{"compound": "Y4CuSn8", "space_group": "Pmm2", "method": "r2SCAN", "mean Bader basin volume (Y) [Å³]": 17.4, "mean Bader basin volume (Cu) [Å³]": 16.9, "mean Bader basin volume (Sn) [Å³]": 30.3}